TaN [P6̄m2, #187], structure type WC, equal biaxial tensile strain parallel to (101̄0), stress-free along the normal by r²SCAN -> lowest phonon frequency at 12% biaxial strain (small-supercell wavevectors, translational modes excluded, negative if imaginary) 2.15 THz
Ir [Fm3̄m, #225], (111)[112̄] shear test under a steady hydrostatic tensile preload of 2 GPa, otherwise free to deform, stress and strain zeroed after preloading by r²SCAN (remark: past the first instability in r2SCAN) -> lowest vibrational frequency of a small supercell strained 12.2% in shear (rigid translations removed, imaginary shown as negative) -1.39 THz
Cu [Fm3̄m, #225], uniaxial strain εzz, z ⊥ (100), εxx = εyy = εxy = 0 by r²SCAN -> frequency of the softest non-translational phonon mode in a small supercell under 12% tensile strain (negative values denote imaginary modes) 2.06 THz, frequency of the softest non-translational phonon mode in a small supercell under 15% tensile strain (negative values denote imaginary modes) 1.70 THz
CaF2 [Fm-3m], fluorite-type structure, in tension along [111], other stresses relaxed by r²SCAN -> frequency of the softest non-translational phonon mode in a small supercell under 7.5% tensile strain (negative values denote imaginary modes) 2.68 THz, frequency of the softest non-translational phonon mode in a small supercell under 10% tensile strain (negative values denote imaginary modes) 1.53 THz
Ru [Fm3̄m, #225], under uniaxial tension along [111], all other stress components relaxed by r²SCAN -> frequency of the softest non-translational phonon mode in a small supercell under 2.5% tensile strain (negative values denote imaginary modes) 1.56 THz
CoSi₂ [Fm3̄m, #225], fluorite-type structure, in uniaxial strain normal to (111), lateral lattice held by r²SCAN -> frequency of the softest non-translational phonon mode in a small supercell under 18% tensile strain (negative values denote imaginary modes) 2.56 THz, frequency of the softest non-translational phonon mode in a small supercell under 24% tensile strain (negative values denote imaginary modes) 1.10 THz
GaN [P6₃mc, #186], wurtzite phase, strained uniaxially along the (0001) normal, zero transverse strain by r²SCAN -> frequency of the softest non-translational phonon mode in a small supercell under 12% tensile strain (negative values denote imaginary modes) 3.00 THz
Ta [Im3̄m, #229], (111) equi-biaxial tensile straining with free Poisson relaxation perpendicular to the plane by r²SCAN (remark: past the first instability in r2SCAN) -> lowest phonon frequency at 8% biaxial strain (small-supercell wavevectors, translational modes excluded, negative if imaginary) -1.29 THz, lowest phonon frequency at 12% biaxial strain (small-supercell wavevectors, translational modes excluded, negative if imaginary) -2.30 THz, lowest phonon frequency at 20% biaxial strain (small-supercell wavevectors, translational modes excluded, negative if imaginary) -2.49 THz
NiSi [Pnma], MnP-type structure, axes b < a < c, in biaxial tension in (001), equal strains in the plane, free along its normal by r²SCAN -> lowest phonon frequency at 9% biaxial strain (small-supercell wavevectors, translational modes excluded, negative if imaginary) 1.91 THz
Al₂O₃ [R3̄c, #167], corundum phase, [101̄0] compression, transverse and shear stresses relaxed by r²SCAN (remark: past the first instability in r2SCAN) -> lowest normal-mode frequency of a small supercell at 20% compression strain (center-of-mass translations omitted, negative for an unstable mode) 4.20 THz, lowest normal-mode frequency of a small supercell at 22% compression strain (center-of-mass translations omitted, negative for an unstable mode) 3.06 THz, lowest normal-mode frequency of a small supercell at 25% compression strain (center-of-mass translations omitted, negative for an unstable mode) -3.87 THz
Si [Fd3̄m, #227], uniaxial strain εzz, z ⊥ (100), εxx = εyy = εxy = 0 by r²SCAN -> frequency of the softest non-translational phonon mode in a small supercell under 27% tensile strain (negative values denote imaginary modes) 3.69 THz
MgO [Fm3̄m, #225], sheared along [110] on (001), cell otherwise free to relax by r²SCAN -> lowest vibrational frequency of a small supercell strained 21% in shear (rigid translations removed, imaginary shown as negative) 4.64 THz